Calculated properties

* densified vitreous SiO2, reaction Si-O + H2 → Si-H + H-O of one molecule with one Si-O bond, a single typical 1.63 Å bond between the attacked Si (bound to 4 O) and the leaving O (bound to 2 Si, bond angle 131°): rev-vdW-DF2 on r2SCAN+rVV10 geometries (remark: the same calculation in r2SCAN+rVV10 missed its lab check on reaction energies; the glass is a bond-switching model) product-state energy with the free molecule plus empty glass as the zero of energy (negative = more stable) 1.73 eV
* the reaction CHCHO* + O* → CHCO* + OH* on Ir(100): rev-vdW-DF2 (remark: not checked against measurements) energy of reaction with all species adsorbed separately -0.23 eV
* the reaction Ru(C6H6)(chd)* + O* → Ru(cyclo[CCHCHCHCHCH])(chd)* + OH* on Ru(10-11), chd: 1,3-cyclohexadiene: r2SCAN+rVV10//rev-vdW-DF2 (remark: this method puts whole depositions too far uphill; an adsorbate's ring lies on the surface, and has nearly left its metal) energy of reaction with all species adsorbed separately -2.83 eV
* reaction Ta((CH3)3CN)(N(CH3)2)2(NH2)* + H* → Ta((CH3)3CN)(N(CH3)2)(NH2)* + HN(CH3)2* on N-terminated ε-TaN(10-11): RPBE//rev-vdW-DF2 (remark: this method puts whole depositions too far uphill) energy of reaction with all species adsorbed separately -0.34 eV
* the reaction AlH(CH3)2* → Al(CH3)2* + H* on Al-terminated RuAl(100) precovered with 1.9 PF3 per nm², 1.07 nm² cell: r2SCAN+rVV10//rev-vdW-DF2 (remark: this method puts whole depositions too far uphill; it may split as it lands) energy of reaction with all species adsorbed separately 0.34 eV
* As2Se3 in non-crystalline form, reaction Se-Se + HCl → Se-Cl + H-Se of one molecule with one Se-Se bond, lowest identified by screening such bonds: r2SCAN+rVV10 (remark: this method missed its lab check on reaction energies; a learned potential made the glass; includes a settling of the glass itself) product-state energy with the free molecule plus empty glass as the zero of energy (negative = more stable) 0.22 eV
* clean Ge(001)-2×1, reaction Pb (adatom) + Ge (top layer) → Pb (top layer) + Ge (adatom) (an adatom's exchange into the top layer), 2.56 nm² cell: HSE06-D3(BJ)//r2SCAN+rVV10 (remark: not checked against measurements) energy of the products relative to the reactants 0.23 eV
* the reaction Al(iPr-amd)(CH3)2* → Al(iPr-amd)(CH3)* + CH3* on Al-terminated NiAl(100), iPr-amd: N,N'-diisopropylacetamidinate: RPBE//rev-vdW-DF2 (remark: this method puts whole depositions too far uphill) energy of reaction with all species adsorbed separately -1.03 eV
* (110) surface of silicon with every outermost atom terminated by a single hydrogen atom, etch step (*Si)(*SiH)2SiF + H2O2(g) → (*SiH)2SiF(OH) + *Si(OH) (H2O2 breaking the Si-Si back bond), cell area 1.25 nm²: rev-vdW-DF2//r2SCAN+rVV10 (remark: not checked against measurements) energy of reaction (infinitely separated reactants to product) -4.53 eV
* amorphous AlOF (a-AlOF), ligand transfer F* + HCOOH → HCOO* + HF, which hands HCOO to a top Al atom (originally bonded to 4 F and 2 O), 1.39 nm² supercell: r2SCAN+rVV10 (remark: not checked against measurements; one site of one small amorphous model; the starting site has a lower form) energy change of reaction at infinite separation of reactants and products, using the lowest-energy form of the surface found -0.55 eV
* otherwise adsorbate-free Si0.5Ge0.5(001) 2×1 surface, epitaxially strained to Si (−2.0%), reaction PHC(CH3)3* → PC(CH3)3* + H* (decomposition of an adsorbed fragment; the group's H moves to a surface Ge atom that is three or more bonds from its site, and its P atom bonds to a surface Si atom that is two bonds from its site) at the two atoms of one dimer (Si-PHC(CH3)3 and Si-H), 2.36 nm² supercell: r2SCAN+rVV10 (remark: not checked against measurements; one random arrangement of the alloy) energy of the products relative to the reactants -0.15 eV, reaction energy for forming the product at the most favourable site found -0.42 eV
* TeO2 in non-crystalline form, reaction Te-O + HF → Te-F + H-O of one molecule with one Te-O bond, one scissile bond of 2.13 Å selected for a low-lying transition state, with 4 O around the target Te and 2 Te around the leaving O, whose other bond is at 112° to it: PBE0-D3(BJ) on r2SCAN+rVV10 geometries (remark: the same calculation in r2SCAN+rVV10 missed its lab check on reaction energies; a learned potential made the glass; the molecule splits at another bond first) product-state energy with the free molecule plus empty glass as the zero of energy (negative = more stable) -0.72 eV